Simulation summary

HgSr [Pm-3m]
functional: DFT-PBE
formation energy: -0.55 eV/atom

Cd4Sc [I4/m]
functional: DFT-PBE
remark: doubtful: it includes the strain energy of another functional's geometry
formation energy: -0.08 eV/atom

cubic NTa
functional: TPSS
formation energy: -0.89 eV/atom
experiment: NTa (phase not stated): formation enthalpy = -58.2 kcal/mol (298 K)

HfMg2O6Zr [P4/mmm]
functional: SevenNet-0 (machine-learned potential)
formation energy: -2.54 eV/atom

ClNbSb [R3m]
functional: DFT (r2SCAN)
remark: doubtful: it includes the strain energy of another functional's geometry
formation energy: -0.59 eV/atom

ilmenite-type O3SnZn [R-3]
functional: SCAN
remark: doubtful: it includes the strain energy of another functional's geometry
formation energy: -1.72 eV/atom

BGe2Ta [R3m]
functional: DFT-PBE
remark: doubtful: it includes the strain energy of another functional's geometry
formation energy: 0.18 eV/atom

La2O7ScTa [Cmmm]
functional: RPBE
remark: doubtful: it includes the strain energy of another functional's geometry
formation energy: -3.05 eV/atom

ordered AlAs0.5P0.5 [P3m1]
functional: PET-MAD-S 1.6 (machine-learned potential)
formation energy: -0.66 eV/atom

Ba2LaNbO6 [C2/m]
functional: SevenNet-0+D3(BJ) (machine-learned potential)
formation energy: -3.09 eV/atom

GaMn6Sn [P-6m2], moments aligned ferromagnetically
functional: vdW-DF
remark: doubtful: it includes the strain energy of another functional's geometry
formation energy: 0.27 eV/atom

ordered InP0.6As0.4 [R3m]
functional: DFT (r2SCAN)
remark: doubtful: it includes the strain energy of another functional's geometry
formation energy: -0.37 eV/atom